Calculated properties

compound, symmetry, functional, result
orthorhombic ZrSnSe₃ (zirconium tin selenide), Pnma, r2SCAN+rVV10, B/G ratio 1.65; speed of longitudinal sound waves 3.06 km s⁻¹; transverse elastic wave velocity vt 1.77 km s⁻¹; vm 1.96 km s⁻¹; Debye characteristic temperature 194 K; minimum phonon thermal conductivity 0.41 W/mK
AgBi2IrO8, Cmmm, r2SCAN, average Bader volume of Ag 14.9 Å3; average Bader volume of Bi 15.0 Å3; average Bader volume of Ir 11.2 Å3; average Bader volume of O 12.9 Å3
rhombohedral intermetallic BaNiIrZn, R3m, r2SCAN, R at λ = 450 nm 47 %; R at λ = 550 nm 46 %; R at λ = 633 nm 49 %; R at λ = 650 nm 49 %
monoclinic UCI, C2/m, HSE06, computed band gap 0.17 eV
Ca2NiIr3As4, P-4m2, r2SCAN, unscreened intraband plasma energy 3.92 eV; minimum Drude plasma frequency over polarization directions 2.15 eV; lowest plasmon energy 19.10 eV; plasmonic figure of merit −ε′/ε″ at 633 nm 0.35; solar absorptance of an opaque sample 43 %; daylight transmittance of a 10 nm film 41 %
HfFe4Ga, F-43m, r2SCAN, dNN(Fe–Fe) 2.42 Å; Fe–Ga nearest-neighbor distance 2.85 Å; Hf–Fe nearest-neighbor distance 2.85 Å
monoclinic Au₈Zn₂Ge (gold zinc germanide), Cm, r2SCAN, principal EFG component Vzz at the Zn site -3.91 ×10²¹ V/m²; electric field gradient asymmetry η at the zinc nucleus 0.62; abs(CQ) for Zn 11.5 MHz; Zn NQR frequency ν_NQR (highest line) 3.25 MHz; principal EFG component Vzz at the Ge site 2.59 ×10²¹ V/m²; electric field gradient asymmetry η at the germanium nucleus 0.30
monoclinic Ca₂CoNpO₆ (calcium cobalt neptunium oxide), P2₁/c, r2SCAN+U, volume per atom 12.7 Å³/atom
tetragonal FeAuO₄ (iron gold oxide), I4₁md, r2SCAN+U, hull distance 135 meV atom⁻¹; crystallographic density Dx 8.05 g cm⁻³; ΔHf (incl. SOC) -0.712 eV per atom
VMoCo6, P-6m2, r2SCAN, density of states at the Fermi level 0.33 per eV per atom
triclinic KAg₂ZrF₈ (potassium silver zirconium fluoride), P1̄, r2SCAN shifted to the HSE06 gap, "computed blueshift of the absorption onset from the bandgap 0.01 eV; E_onset (direct absorption, α = 10/μm) 1.24 eV; optical absorption coefficient for vertical transitions at a wavelength of 589 nm 3.3 per μm; limiting efficiency of a 0.5-micrometre-thick solar cell based on the direct absorption spectrum 21.4 %"
triclinic C₁₀H₁₀AgN₃O₅, P1̄, r2SCAN+rVV10 shifted to the HSE06 gap, refractive index for 589 nm light polarised at an angle of 58° to the a-axis 1.64; principal refractive index at 589 nm (axis inclined 32° to c) 1.88; 589 nm refractive index along an indicatrix axis inclined at 26° to b 1.95
trigonal CsK₃Au₂H₆ (cesium potassium gold hydride), P3̄m1, r2SCAN, principal EFG component Vzz at the Cs site -9.18 ×10²¹ V/m²; electric field gradient asymmetry η at the cesium nucleus 0.00; abs(CQ) for Cs 0.762 MHz; Cs NQR frequency ν_NQR (highest line) 0.163 MHz; principal EFG component Vzz at the H site 0.94 ×10²¹ V/m²; electric field gradient asymmetry η at the hydrogen nucleus 0.21
monoclinic Ba₂Ni₅Ge₄ (barium nickel germanide), C2/m, r2SCAN, stiffness coefficient c46 -12.7 GPa
orthorhombic intermetallic Y₃Sc₅, Pmm2, r2SCAN, d(log moment)/d(log volume) 0.52; bulk modulus (K) 48.3 GPa
hexagonal InAlO₃ (indium aluminum oxide), P6₃/mmc, r2SCAN, modulus of elasticity in shear 98.8 GPa; Young's modulus E 256 GPa; negative ratio of transverse to axial strain 0.29; crystallographic density Dx 5.80 g cm⁻³; bulk modulus (K) 208 GPa; AU 0.22
monoclinic Tm₂Tl₃SbS₆, C2/m, r2SCAN+rVV10, Tm–S nearest-neighbor distance 2.70 Å; Sb–S nearest-neighbor distance 2.75 Å; Tl–S nearest-neighbor distance 3.17 Å
Ba2Rh2Ir3B4, Fmmm, r2SCAN, Ir–B nearest-neighbor distance 2.16 Å; Rh–B nearest-neighbor distance 2.20 Å; Ba–B nearest-neighbor distance 3.10 Å
trigonal intermetallic TiTa₃Mn₈, P3m1, r2SCAN, dNN(Mn–Mn) 2.41 Å; Ta–Mn nearest-neighbor distance 2.87 Å; Ti–Mn nearest-neighbor distance 2.87 Å
cubic intermetallic Mg₂Pd, Fd3̄m, r2SCAN, number of electrons in occupied 4d states per Pd atom 9.7; barycentre of the filled part of the Pd 4d band referenced to the Fermi energy -3.21 eV
NaIrF5, C2/c, r2SCAN, m*_DOS (electrons) 22 m_0; electron effective density of states (Nc) at 300 K 2.6e+21 cm⁻³; energy separation to the next conduction band of the same spin 0.78 eV; mh* 5.8 m_0; effective hole mass for density of states calculations 16 m_0; NV (300 K) 1.5e+21 cm⁻³
Ti3Ni2IrGa3, P-62m, r2SCAN, Ni–Ga nearest-neighbor distance 2.48 Å; Ir–Ga nearest-neighbor distance 2.58 Å; Ti–Ni nearest-neighbor distance 2.66 Å
monoclinic Cu₂C₂N₃H₂Br₂, C2/c, r2SCAN, stiffness coefficient c44 4.5 GPa; stiffness coefficient c55 11.6 GPa; stiffness coefficient c66 12.6 GPa; stiffness coefficient c15 -1.6 GPa; stiffness coefficient c25 1.0 GPa; stiffness coefficient c35 1.2 GPa
BaPd2O4, I41/a, r2SCAN, net magnetization 0.28 μB/atom